Calculated properties

A neutral Ag vacancy defect (site 1 of 2) in rhombohedral Ag$_{2}$TlBiCl$_{6}$ (R3) (30-atom cell) was studied in LDA, where its calculated largest eigenvalue gap in the neighborhood of the Fermi level equals 2.327 eV and its calculated energy gap between occupied and unoccupied states equals 0.000 eV.